DFT results

According to r²SCAN, against HSE06's band edges, N incorporated on the O sublattice in Cu2Zn2O3 (C2, monoclinic) has a defect donor level below the conduction band edge of 1.70 eV, an acceptor ionization energy ΔE_A from the valence band edge of 1.27 eV and a distance of the deepest charge transition level from the closer band edge of 0.78 eV.